Simulation summary

rev-vdW-DF2 gives the band of the rock of CH3 bonded to Si (mixed with the wag of SiH2 bonded to C and Si; Si-C stretch of CH3 bonded to Si; the lower in wavenumber of 2 such; one mode per cell) at the reacting site before the step SiH2CH3* → SiH* + CH4(g) (at two bonded surface atoms (Si-SiH2CH3 and Si-H)) on Si(110) slab with H atoms on the remaining surface sites (lateral cell size 1.3 nm²) a harm. freq. of 654 cm-1.